crystal, symmetry, case, observed, functional, remark, result
Co-Tl-Al compound Co3TlAl2, P4/mmm, constrained to the Co3GeAl2 lattice, -, HSE12, -, calculated band gap Eg 0.00 eV
ZrPt2S2Se4, P3m1, -, -, r²SCAN+D3(BJ), -, enthalpy of formation -0.87 eV atom⁻¹
Ba2TiNbO6, Fm-3m, at 4 GPa, -, HSE, -, DOS within ~0.2 eV of EF 0.184 states/eV per atom
LaCuGe3 (lanthanum copper germanide), I4mm, -, -, PET-OMat-S (machine-learned potential), -, enthalpy of formation -0.45 eV atom⁻¹
In3P2As, P-4m2, -, -, HSE, -, calculated band gap Eg 1.04 eV
CdLi2GeSe4, I-42m, -, -, GGA-PBEsol, doubtful, mean electronic dielectric constant ε∞ 8.374; polarization-averaged long-wavelength refractive index 2.894
ordered In0.25Al0.75Sb0.25As0.75, P3m1, (10-10)-plane biaxial strain: +1.5%, -, HSE, -, lattice parameter c 13.92 Å; theoretical density 4.276 g/cm^3; average nearest-neighbor distance ⟨dNN⟩ 2.523 Å; smallest first-neighbour distance of aluminum 2.485 Å; longest Al bond length in the first coordination shell 2.623 Å; ε⊥ (normal to the (10-10) plane) -0.929 %
Mn6InGaC2, Fm-3m, -, -, HISS, -, calculated band gap Eg 0.00 eV
ordered Mg0.125Zn0.875S0.125Se0.875, P3m1, -, -, GGA-PBEsol, -, wavenumber of the lowest-lying optical phonon at the Brillouin zone centre (negative if imaginary) 22.78 cm-1
ZrPt2Se6 (zirconium platinum selenide), P-3m1, -, -, r²SCAN+D3(BJ), -, wavenumber of the lowest-lying optical phonon at the Brillouin zone centre (negative if imaginary) 24.70 cm-1
Ta-Ti-Nb compound Ta2TiNb3, R-3m, -, -, GGA-PBEsol, without LO-TO splitting, highest-frequency Γ mode without LO–TO splitting 369 cm-1
ZrMo2B2 (zirconium molybdenum boride), I4/mmm, -, -, GGA-PBEsol, -, enthalpy of formation -0.45 eV atom⁻¹
Cu-Ni-Al compound Cu2NiAl3, P4/mmm, -, -, GGA-PBEsol, -, "DOS within ~0.2 eV of EF 0.227 states/eV per atom; Drude plasma energy ħω_p averaged over directions 6.487 eV; ωp (basal plane) 6.499 eV; Drude ħω_p (c-axis component) 6.463 eV; product of resistivity and electron mean free path, averaged over directions 11.75 10⁻¹⁶ Ω m²; (ρλ)_ab 11.57 10⁻¹⁶ Ω m²"
ordered Mg0.5Cd0.5Se, I41/amd, -, -, vdW-DF2, -, highest Γ-point phonon frequency of the simulation cell 192.7 cm-1
Al4InN2P3, R3m, (10-10)-plane biaxial strain: +3%, -, r²SCAN+rVV10, -, cell volume per atom 17.8 Å3/atom
ZrHf2CN2, P3m1, -, -, OFR2, -, DOS within ~0.2 eV of EF 0.270 states/eV per atom
Au-Ni compound Au3Ni, P63/mmc, -, -, AM05, -, cell volume per atom 15.3 Å3/atom
ordered Si0.5Ge0.5, P3m1, (0001)-plane biaxial strain: +3%, "Si0.5Ge0.5 (alloy, amorphous): optical gap 1.45 eV (film, hydrogenated a-Si,Ge:H, about 50 at.% Ge, glow discharge, Tauc plot)", HSE, -, calculated band gap Eg 0.64 eV
B4CO4, I-4, -, -, PET-OMAD-S (machine-learned potential), -, C44 280.3 GPa; Poisson's ratio (Voigt–Reuss–Hill average) 0.160; longitudinal wave speed cL in a polycrystal 12.72 km s⁻¹; transverse acoustic velocity vT in polycrystalline form 8.099 km s⁻¹; Debye temperature from elastic constants 1409 K
CO2, C2, -, -, N12, doubtful: it includes the strain energy of another functional's geometry, enthalpy of formation -0.94 eV atom⁻¹
Fe-Pd-Cu compound FePdCu2, P4mm, -, -, r²SCAN, -, magnetization M 0.82 μB per atom
SrCuGe (strontium copper germanide), P63/mmc, (11-20)-plane biaxial strain: +1.6%, -, PET-MAD-S 1.6 (machine-learned potential), -, strain energy Es 3.259 meV per atom; direction-averaged in-plane stress σip (positive for tension) 1.350 GPa
Ta2Ru3VN6 (tantalum ruthenium vanadium nitride), P-6m2, -, -, LDA, doubtful: it includes the strain energy of another functional's geometry, enthalpy of formation -0.31 eV atom⁻¹
TiMoSi2 (titanium molybdenum silicide), Pmm2, -, -, RPA@r²SCAN, doubtful: it includes the strain energy of another functional's geometry, enthalpy of formation -0.32 eV atom⁻¹
Sr4Po3S, Pm-3m, -, -, r²SCAN, -, cell volume per atom 37.4 Å3/atom
PbGeSTe, Cm, -, -, PET-MAD-S 1.6 (machine-learned potential), -, cell volume per atom 28.4 Å3/atom
Li3InAl2Te6, I-4, -, -, GGA-PBEsol, -, cell volume per atom 30.4 Å3/atom
Al6GaP6As, R3m, -, -, HSE, -, lattice constant a 3.891 Å; lattice parameter c 66.74 Å; theoretical density 2.803 g/cm^3; average nearest-neighbor distance ⟨dNN⟩ 2.375 Å
Sr-Zn-Al compound Sr2ZnAl, R3m, -, -, GGA-PBEsol, -, wavenumber of the lowest-lying optical phonon at the Brillouin zone centre (negative if imaginary) 74.01 cm-1; phonon contribution to the basal-plane electrical resistivity at 300 K 40.52 μΩ-cm; phonon-limited electrical resistivity ρc at 300 K 42.07 μΩ-cm; electron-phonon coupling constant λ 0.432; electronic MFP λe (T = 300 K) 4.403 nm
ordered CaSe0.5Te0.5, P-6m2, -, -, r²SCAN, -, cell volume per atom 36.2 Å3/atom
Rb2ZnH4 (rubidium zinc hydride), I4/mmm, -, -, HSE, without LO-TO splitting, highest-frequency Γ mode without LO–TO splitting 1082 cm-1
FeSi2 (iron silicide), Fm-3m, -, -, MACE-MPA-0 (machine-learned potential), -, wavenumber of the lowest-lying optical phonon at the Brillouin zone centre (negative if imaginary) 264.4 cm-1